Computed values

| formula | symmetry | functional | density of electronic states g(E) within roughly 0.2 eV on either side of the Fermi level [states/eV per atom] |
|---|---|---|---|
| RhTa3Hf2 | R-3m | OFR2 | 0.441 |